DFT results

Within r²SCAN, tetragonal SnGeO$_4$ in I-4m2, No. 119 is found to have a lowest Γ-point phonon frequency excluding acoustic modes (imaginary reported as negative) of 149.1 1/cm.
monoclinic Ca$_2$HfZrSb$_4$ in P2/m, No. 10 was studied in HSE, where its lowest Γ-point phonon frequency excluding acoustic modes (imaginary reported as negative) equals 57.39 1/cm.
hexagonal BaCdOPo in P6$_3$mc, No. 186 (biaxially strained by +1.5% in the (10-10) plane) was studied in r²SCAN, where its lowest Γ-point phonon frequency excluding acoustic modes (imaginary reported as negative) equals 26.84 1/cm.
Within r²SCAN, rhombohedral Hg$_4$Mg$_3$Se$_2$Te$_5$ in R3m, No. 160 is found to have a lowest Γ-point phonon frequency excluding acoustic modes (imaginary reported as negative) of 13.74 1/cm.
Within rVV10, rhombohedral Hf$_2$PS$_2$ in R-3m, No. 166 is found to have a lowest Γ-point phonon frequency excluding acoustic modes (imaginary reported as negative) of 71.65 1/cm.
orthorhombic K$_2$V$_2$Br$_5$Cl in Amm2, No. 38 was studied in HSE (remark: not the ground state), where its lowest Γ-point phonon frequency excluding acoustic modes (imaginary reported as negative) equals -34.02 1/cm.
N in C2221 was studied in vdW-DF3-opt1, where its lowest Γ-point phonon frequency excluding acoustic modes (imaginary reported as negative) equals 44.81 1/cm.
Within GGA-PBEsol, rhombohedral NbMoCuAl$_3$ in R3m, No. 160 is found to have a lowest Γ-point phonon frequency excluding acoustic modes (imaginary reported as negative) of 127.8 1/cm.
Within r²SCAN, tetragonal Rb$_3$TlCl$_4$ in I4/mmm, No. 139 (+3% (100) biaxial strain, out-of-plane dimension fixed) is found to have a lowest Γ-point phonon frequency excluding acoustic modes (imaginary reported as negative) of -35.89 1/cm, an average high-frequency dielectric constant of 2.555 and a long-wavelength index of refraction (isotropic average) of 1.599.
Within rVV10, monoclinic TiZrSnS$_6$ in Cm, No. 8 (biaxially strained by -0.8% in the (001) plane) is found to have a lowest Γ-point phonon frequency excluding acoustic modes (imaginary reported as negative) of -51.83 1/cm.
Within PET-MAD-S 1.6 (machine-learned potential), orthorhombic FrRb$_3$I$_4$ in Cmmm, No. 65 is found to have a lowest Γ-point phonon frequency excluding acoustic modes (imaginary reported as negative) of 22.85 1/cm.
tetragonal ThSiSe in I4/mmm, No. 139 (strained +3% in shear between [110] and [001]) was studied in GGA-PBEsol, where its lowest Γ-point phonon frequency excluding acoustic modes (imaginary reported as negative) equals -150.6 1/cm.